{"compound": "RhAg₃F₈", "space_group": "#21", "method": "r2SCAN meta-GGA", "mean Bader atomic volume of silver [Å3]": 18.8, "mean Bader atomic volume of rhodium [Å3]": 11.2, "mean Bader atomic volume of fluorine [Å3]": 14.8}
{"compound": "Al₄AgTi₅", "space_group": "#123", "method": "r2SCAN meta-GGA", "mean Bader atomic volume of titanium [Å3]": 12.9, "mean Bader atomic volume of silver [Å3]": 21.0, "mean Bader atomic volume of aluminum [Å3]": 19.3}